Computed values

We ran rVV10 on monoclinic C3HClO3 in #14 and found that its V/N is 13.0 Å^3/atom.

When monoclinic Sc6Bi2SbTe3 in #12 is calculated with r²SCAN, the density of states within about 0.4 eV of the Fermi energy is 0.574 states/eV per atom.

We ran GGA-PBEsol on rhombohedral Fe2IrB3 in #155 and found that its c33 is 687.7 GPa, its c44 is 198.8 GPa, its Poisson's ratio ν_H in the Hill approximation is 0.292, its longitudinal sound velocity v_l (polycrystalline) is 7.045 km s⁻¹, its transverse sound velocity v_t of the polycrystalline aggregate is 3.819 km s⁻¹ and its Debye temperature Θ_D from the average sound velocity is 613.5 K.

We ran GGA-PBEsol on tetragonal Co5Ir in #123 and found that its magnetization M is 1.28 μ_B/atom.

When trigonal HfSnPtS6 in #149 is calculated with rev-vdW-DF2, the V/N is 22.0 Å^3/atom.

We ran GGA-PBEsol on Nb3C4 in Immm and found that its Debye temperature Θ_D from the average sound velocity is 606.0 K.

We ran HSE on trigonal HfNbS3Te in #156 (-0.75% strain applied along the [1-100] axis) and found that its calculated electronic band gap is 0.00 eV.

We ran PET-MAD-S 1.6 (machine-learned potential) on trigonal TaTi3Bi2P2 in #156 and found that its V/N is 18.8 Å^3/atom.

We ran PET-MAD-S 1.6+D3(BJ) (machine-learned potential) on Ca2Al2Te5 in P-3m1 and found that its V/N is 32.5 Å^3/atom.

We ran r²SCAN on monoclinic TaNb3Pt4Si4 in #6 and found that its enthalpy of formation is -0.84 eV atom⁻¹.

When rhombohedral CdGaPTe in #160 is calculated with PET-OMAD-S (machine-learned potential) (remark: without LO-TO splitting), the highest-frequency Γ mode without LO–TO splitting is 307 cm-1.

When orthorhombic Hf2Co2Zn in #71 is calculated with r²SCAN, the R(589 nm) is 56.96 % and the n(193 nm) is 1.530.